First-principles data

| compound | method | remark | intrinsic activation energy of the surface step, from the adsorbed reactant [eV] |
|---|---|---|---|
| reaction cyclo[C(CH3)(CHC(CH3)(O))OSi]* → SiOC(CH3)(CHC(CH3)(O))* on Rh(100) | r²SCAN+rVV10//rev-vdW-DF2 | the same calculation in rev-vdW-DF2 missed its lab check; further bonds break past the saddle | 1.41 |